DFT results

r2SCAN+rVV10 gives 4H-SiC(0001), with one H on each top Si atom, after adsorbing 6.1 HF per nm² (0.98 nm² supercell) (remark: a rebuilt layer, which a real surface needn't reach; from a provisional projection; on the hexagonally stacked one of this polytype's two terraces) a mean F-Si ICOHP for added F bonded to 1 Si of -8.99 eV and an ICOBI_avg (F–Si) for added F with 1 F–Si bonds of 0.69.

r2SCAN+rVV10 predicts that a rearranged form of bare β-Si3N4(0001), after replacing 2.7 N per nm² by 3 F each (1.50 nm² cell) (remark: a rebuilt layer, which a real surface needn't reach; from a provisional projection; this coverage is unstable against its neighbours, or a lower structure was missed) has a mean F-Si ICOHP for added F bonded to 1 Si of -9.06 eV and an ICOBI_avg (F–Si) for added F with 1 F–Si bonds of 0.68.

r2SCAN+rVV10 predicts that H-terminated Si(110) (one H per top Si atom) with 0.8 HF per nm² adsorbed (1.25 nm² supercell) (remark: a rebuilt layer, which a real surface needn't reach; from a provisional projection) has a mean F-Si ICOHP for added F bonded to 1 Si of -7.98 eV and an ICOBI_avg (F–Si) for added F with 1 F–Si bonds of 0.64.

r2SCAN+rVV10 predicts that the (101) face of low cristobalite (SiO2), starting from 4.9 F nm⁻², following replacement of 0.6 O nm⁻² at a ratio of 2 F per O (1.63 nm² supercell) (remark: from a provisional projection) has a mean F-Si ICOHP for added F bonded to 1 Si of -9.12 eV and an ICOBI_avg (F–Si) for added F with 1 F–Si bonds of 0.67.

r2SCAN+rVV10 predicts that initially bare Si0.5Ge0.5(100), with buckled dimers (p(2×2)), after adsorbing 3.3 HF per nm² (1.23 nm² supercell) (remark: from a provisional projection; one random arrangement of the alloy) has a mean F-Si ICOHP for added F bonded to 1 Si of -8.07 eV and an ICOBI_avg (F–Si) for added F with 1 F–Si bonds of 0.66.